bixbyite In2O3 (Ia-3), Sn on In's site next to interstitial O, charge 0, spin 1/2, on the In site with 6 O at a mean 2.19 Å, about C1 symmetry, nucleus: In with 6 O at 2.09 to 2.21 Å, 3.84 Å from the atom with the most spin | DD-PBE0 on HSE06 geometries (remark: this charge is never the stable one) | NQCC of ¹¹⁵In 148 MHz | site spin magnetisation (Voronoi-cell integration) 0.002 electrons